Computed values

compound & symmetry & system & theory & remark & distance from the Zn atom to its nearest neighbour, N (charge +2) [Å] & displacement of the Zn atom from the lattice site (charge +2) [Å] & distance from the Zn atom to its nearest neighbour, N (charge -4) [Å] & displacement of the Zn atom from the lattice site (charge -4) [Å] \\
\hline
Si2CN4 & #41 & point defect Zn_{Si} & r²SCAN & this charge state isn't settled & 1.83 & 1.52 & 1.94 & 0.17 \\